DFT results

PBE+D3 gives a (11$\bar{2}$0)-oriented ordered InP$_{0.5}$Sb$_{0.5}$ surface (P3m1, #156) (4.4 Å film) an ionization energy of 5.22 eV.
DFT-r2SCAN predicts that an atomically thin sheet of GeSb$_{2}$Se$_{4}$ (R3m, #160) (1 layer) (remark: doubtful) has an ionization energy of 4.94 eV.
DFT-r2SCAN predicts that a (0 1 0)-oriented In$_{2}$GaAs$_{3}$ surface (Cc, #9) (12.6 Å film) has an ionization energy of 5.14 eV.
DFT (LDA) predicts that an atomically thin sheet of β-GaSe (P6$_{3}$/mmc, #194) (1 layer) has an ionization energy of 6.07 eV. When GaSe (phase not stated) is measured, the ionisation energy is 5.4 eV.